- oxygen vacancy with incorporated fluorine near the interface of amorphous HfO2 on amorphous SiO2, model 2, 0.3 angstroms inside the HfO2 (amorphous) from interface 1: HSE06 (remark: one site in one model; not checked against measurements) binding energy relative to interstitial F 5.5 Å into amorphous SiO2, bound positive, Fermi level at the amorphous HfO2 conduction band edge -1.08 eV